With SCAN, we obtain for In2GaB3Al2P8 [Pm] (remark: doubtful: it includes the strain energy of another functional's geometry) a ΔE_mix vs. Amm2 InGa2AlP4 and Amm2 InB2AlP4 of 27.75 meV per atom.
Calculations on InGaBAlP4 [Pm] with SCAN (remark: doubtful: it includes the strain energy of another functional's geometry) yield a ΔE_mix vs. Amm2 InGa2AlP4 and Amm2 InB2AlP4 of 22.88 meV per atom.